rev-vdW-DF2 run on surface reaction MoCl5* + SiH3* → MoCl4* + SiH3Cl* on the mixed Mo/Si-terminated (110) surface of tetragonal MoSi2 finished: TS Mo···Cl distance (bond cleavage) = 3.17 Å, Cl···Si distance in the TS geometry (bond making) = 2.87 Å, imaginary frequency of the transition state (magnitude, rigid slab) = 85 cm^-1, q_ads(TS), net Bader charge = -1.38 e, ZPVE correction to the forward barrier height = 0.00 eV
rev-vdW-DF2 run on *MoO2Cl2 → *MoO2Cl + *Cl on Mo(110) predosed with oxygen to 10.7 atoms nm⁻², A = 1.12 nm² (remark: the layer has a lower arrangement that the search missed; the saddle has no imaginary mode on a rigid slab; the layer rearranges into a higher form than its reference, and a lower one may exist; DFT didn't follow the whole path) finished: TS Mo···Cl distance (bond cleavage) = 2.92 Å, q_ads(TS), net Bader charge = -1.44 e, ZPVE correction to the forward barrier height = 0.00 eV